Calculated properties

When tetragonal Ta5Si3 (ε_biax = -3% in the (110) plane) is calculated with PET-OMAD-S (machine-learned potential), the energy relative to the unstrained structure is 38.67 meV per atom and the avg. in-plane stress (+ = tension) is -14.00 GPa.

We ran GGA-PBEsol on rhombohedral Zn2Cd2S3Se [R3m, no. 160] and found that its volume is 22.7 Å^3/atom.

When monoclinic Al2GaN2As [P21, no. 4] is calculated with GGA-PBE, the a-axis lattice constant is 5.935 Å, the lattice parameter b is 5.531 Å, the c lattice constant is 5.943 Å, the ρ is 4.425 g/cm^3, the average nearest-neighbour interatomic distance is 2.024 Å and the lattice parameter β (conventional cell) is 119.3 degrees.

We ran LDA on tetragonal SnNaIBr2 [P4/mmm, no. 123] (remark: doubtful: it includes the strain energy of another functional's geometry) and found that its formation enthalpy is -1.04 eV per atom.

We ran MACE-MPA-0 (machine-learned potential) on monoclinic Pb4SeSTe2 [P2/m, no. 10] and found that its G_VRH is 21.54 GPa, its modulus of elasticity (Hill average) is 55.10 GPa, its ν_VRH is 0.279, its longitudinal wave velocity of the polycrystalline aggregate is 3.014 km s⁻¹, its vt (polycrystal) is 1.668 km s⁻¹ and its Debye temperature from elastic constants is 174.2 K.

When tetragonal B2AlSb3 [I-4m2, no. 119] is calculated with r²SCAN, the volume is 21.7 Å^3/atom.

We ran MACE-MPA-0 (machine-learned potential) on In4YSc3N8 [P3m1] and found that its volume is 15.7 Å^3/atom.

We ran AM05 on monoclinic Sn4Ge3Si5 [Cm, no. 8] and found that its formation enthalpy is 0.18 eV per atom.